Computed values

According to RPBE + Boltzmann transport with electron-phonon scattering, D022 TaPd3 [I4/mmm] (remark: the same calculation in r2SCAN missed its lab check) has an electron-phonon resistivity at 295 K along [100] of 9.69 μΩ-cm, a c-axis phonon-limited resistivity at 295 K of 14.1 μΩ-cm, a phonon-limited resistivity 3/Tr(σ) at 295 K of 10.8 μΩ-cm and a λ_mfp at 295 K, from ρλ/ρ_e-ph of 14.1 nm.
At the r²SCAN + Boltzmann transport with electron-phonon scattering level, L12 Ir3Nb (remark: this method missed its lab check) shows a resistivity due to electron-phonon scattering at 295 K of 7.68 μΩ-cm and a λ_mfp at 295 K, from ρλ/ρ_e-ph of 16.5 nm.
According to RPBE + Boltzmann transport with electron-phonon scattering, Li2RhAl [F-43m] (remark: the same calculation in r2SCAN missed its lab check) has a resistivity due to electron-phonon scattering at 295 K of 7.62 μΩ-cm and a λ_mfp at 295 K, from ρλ/ρ_e-ph of 13.0 nm.
At the PBEsol + Boltzmann transport with electron-phonon scattering level, BaPdAs [P-6m2] (remark: the same calculation in r2SCAN missed its lab check; without dispersion, so weakly bound layers or chains may lie too far apart) shows an electron-phonon resistivity at 295 K along [100] of 23.9 μΩ-cm, a c-axis phonon-limited resistivity at 295 K of 357 μΩ-cm, a phonon-limited resistivity 3/Tr(σ) at 295 K of 34.6 μΩ-cm and a λ_mfp at 295 K, from ρλ/ρ_e-ph of 4.19 nm.
At the RPBE + Boltzmann transport level, L12 Ir3Zr (remark: the same calculation in r2SCAN missed its lab check) shows a resistivity due to electron-phonon scattering at 295 K of 11.0 μΩ-cm, a resistivity due to electron-phonon scattering at 373 K of 14.0 μΩ-cm and a resistivity due to electron-phonon scattering at 673 K of 25.5 μΩ-cm.
At the r²SCAN + Boltzmann transport with electron-phonon scattering level, Hf4Al3 [P6/mmm] (remark: this method missed its lab check) shows an electron-phonon resistivity at 295 K along [100] of 31.8 μΩ-cm, a c-axis phonon-limited resistivity at 295 K of 12.4 μΩ-cm, a phonon-limited resistivity 3/Tr(σ) at 295 K of 20.9 μΩ-cm and a λ_mfp at 295 K, from ρλ/ρ_e-ph of 10.6 nm.
At the RPBE + Boltzmann transport level, CrB-type NiB (remark: the same calculation in r2SCAN missed its lab check) shows an electron-phonon resistivity at 295 K along [100] of 13.4 μΩ-cm, a ρ_ph along the b axis at 295 K of 10.7 μΩ-cm, a c-axis phonon-limited resistivity at 295 K of 9.46 μΩ-cm and an average electrical resistivity over crystal directions at 295 K, phonon scattering only of 11.0 μΩ-cm.
According to RPBE + Boltzmann transport with electron-phonon scattering, L12 Pt3Y (remark: the same calculation in r2SCAN missed its lab check) has a resistivity due to electron-phonon scattering at 295 K of 16.0 μΩ-cm and a λ_mfp at 295 K, from ρλ/ρ_e-ph of 6.93 nm.
According to RPBE + Boltzmann transport, RhTe [P63/mmc, #194] (remark: the same calculation in r2SCAN missed its lab check) has an electron-phonon resistivity at 295 K along [100] of 26.5 μΩ-cm, a c-axis phonon-limited resistivity at 295 K of 23.4 μΩ-cm and an average electrical resistivity over crystal directions at 295 K, phonon scattering only of 25.4 μΩ-cm.
At the r²SCAN + Boltzmann transport level, B2 AlRu (remark: this method missed its lab check) shows a resistivity due to electron-phonon scattering at 295 K of 6.68 μΩ-cm, a resistivity due to electron-phonon scattering at 373 K of 8.65 μΩ-cm and a resistivity due to electron-phonon scattering at 673 K of 16.1 μΩ-cm.
According to RPBE + Boltzmann transport with electron-phonon scattering, Pb3Y [Pm-3m, #221] (remark: the same calculation in r2SCAN missed its lab check; may not be converged) has a resistivity due to electron-phonon scattering at 295 K of 33.4 μΩ-cm and a λ_mfp at 295 K, from ρλ/ρ_e-ph of 3.17 nm.
According to r²SCAN + Boltzmann transport with electron-phonon scattering, MgHg [Pm-3m] (remark: this method missed its lab check; the phonons aren't converged) has a resistivity due to electron-phonon scattering at 295 K of 6.74 μΩ-cm and a λ_mfp at 295 K, from ρλ/ρ_e-ph of 12.0 nm.
At the PBEsol + Boltzmann transport with electron-phonon scattering level, HgHf2 [I4/mmm, #139] (remark: the same calculation in r2SCAN missed its lab check; the lattice has imaginary phonons at 295 K in one or more functionals) shows an electron-phonon resistivity at 295 K along [100] of 56.8 μΩ-cm, a c-axis phonon-limited resistivity at 295 K of 68.4 μΩ-cm, a phonon-limited resistivity 3/Tr(σ) at 295 K of 60.2 μΩ-cm and a λ_mfp at 295 K, from ρλ/ρ_e-ph of 2.07 nm.
According to r²SCAN + Boltzmann transport with electron-phonon scattering, B2 InY [Pm-3m, #221] (remark: this method missed its lab check) has a resistivity due to electron-phonon scattering at 295 K of 28.7 μΩ-cm and a λ_mfp at 295 K, from ρλ/ρ_e-ph of 7.80 nm.
At the r²SCAN + Boltzmann transport with electron-phonon scattering level, rock-salt ScS (remark: this method missed its lab check) shows a resistivity due to electron-phonon scattering at 295 K of 32.7 μΩ-cm and a λ_mfp at 295 K, from ρλ/ρ_e-ph of 2.64 nm.
According to PBEsol + Boltzmann transport, Ti2Rh [I4/mmm] (remark: the same calculation in r2SCAN missed its lab check) has an electron-phonon resistivity at 295 K along [100] of 8.12 μΩ-cm, a c-axis phonon-limited resistivity at 295 K of 14.4 μΩ-cm and an average electrical resistivity over crystal directions at 295 K, phonon scattering only of 9.50 μΩ-cm.
According to PBEsol + Boltzmann transport with electron-phonon scattering, CrB-type ZrAl [Cmcm] (axes a < c < b) (remark: the same calculation in r2SCAN missed its lab check) has an electron-phonon resistivity at 295 K along [100] of 20.2 μΩ-cm, a ρ_ph along the b axis at 295 K of 56.5 μΩ-cm, a c-axis phonon-limited resistivity at 295 K of 46.2 μΩ-cm, a phonon-limited resistivity 3/Tr(σ) at 295 K of 33.8 μΩ-cm and a λ_mfp at 295 K, from ρλ/ρ_e-ph of 3.98 nm.
According to r²SCAN + SOC + Boltzmann transport, β′-ZnAg (remark: the same calculation in r2SCAN missed its lab check) has a resistivity due to electron-phonon scattering at 295 K of 5.45 μΩ-cm, a resistivity due to electron-phonon scattering at 373 K of 6.94 μΩ-cm and a resistivity due to electron-phonon scattering at 673 K of 12.6 μΩ-cm.
At the r²SCAN + Boltzmann transport with electron-phonon scattering level, B2 BeRh (remark: this method missed its lab check) shows a resistivity due to electron-phonon scattering at 295 K of 6.00 μΩ-cm and a λ_mfp at 295 K, from ρλ/ρ_e-ph of 9.13 nm.
According to r²SCAN + Boltzmann transport, Al3Os2 [I4/mmm, #139] (remark: this method missed its lab check) has an electron-phonon resistivity at 295 K along [100] of 9.92 μΩ-cm, a c-axis phonon-limited resistivity at 295 K of 40.5 μΩ-cm and an average electrical resistivity over crystal directions at 295 K, phonon scattering only of 13.3 μΩ-cm.
At the r²SCAN + Boltzmann transport with electron-phonon scattering level, Ni3N [P6322, #182] (remark: this method missed its lab check) shows an electron-phonon resistivity at 295 K along [100] of 42.5 μΩ-cm, a c-axis phonon-limited resistivity at 295 K of 16.7 μΩ-cm, a phonon-limited resistivity 3/Tr(σ) at 295 K of 28.1 μΩ-cm and a λ_mfp at 295 K, from ρλ/ρ_e-ph of 5.01 nm.
At the PBEsol + Boltzmann transport level, ScGe2 [Cmcm, #63] (remark: the same calculation in r2SCAN missed its lab check) shows an electron-phonon resistivity at 295 K along [100] of 17.4 μΩ-cm, a ρ_ph along the b axis at 295 K of 22.9 μΩ-cm, a c-axis phonon-limited resistivity at 295 K of 11.6 μΩ-cm and an average electrical resistivity over crystal directions at 295 K, phonon scattering only of 16.0 μΩ-cm.
At the r²SCAN + Boltzmann transport level, Mg2Rh [I4/mmm] (remark: this method missed its lab check) shows an electron-phonon resistivity at 295 K along [100] of 6.76 μΩ-cm, a c-axis phonon-limited resistivity at 295 K of 4.78 μΩ-cm and an average electrical resistivity over crystal directions at 295 K, phonon scattering only of 5.94 μΩ-cm.
At the RPBE + Boltzmann transport level, LiRuIn2 [Fm-3m] (remark: the same calculation in r2SCAN missed its lab check) shows a resistivity due to electron-phonon scattering at 295 K of 11.9 μΩ-cm, a resistivity due to electron-phonon scattering at 373 K of 15.3 μΩ-cm and a resistivity due to electron-phonon scattering at 673 K of 28.0 μΩ-cm.